Calculated properties

| Compound | Symmetry | Case | Theory | Remark | Result |
|---|---|---|---|---|---|
| ZnInGaO4 | R3m | Ce on Ga's site | hybrid DFT (HSE06) | not checked against measurements | zero-phonon transition energy for hole capture by the q = 0 defect 2.77 eV; relaxation energy E_rel (hole capture, initial charge 0) 0.98 eV; average vibrational quantum for hole capture by a center of charge 0 75 meV; lower limit on the Huang–Rhys factor for hole capture by a center of charge 0 13.1; classical hole capture barrier (q = 0) 0.81 eV; luminescence band maximum for radiative capture of a hole by the defect with charge 0 1.78 eV |
| OH-terminated α-cristobalite SiO2(101) with 4.9 single Si-OH groups per nm² | - | gain peak (mostly the rock of CH3 bonded to N) in the infrared difference spectrum (after less before, reacting groups only, field normal to the surface, 20 cm-1 line width) of the step O-H* + HfCp(NMe2)3 → O-Hf(C5H5)(NMe2)2* + HNMe2, cell covering 1.6 square nanometres | r²SCAN+rVV10 | such values missed their lab check in r2SCAN+rVV10; the product may have lower forms | ν̃_harm 1103 cm-1 |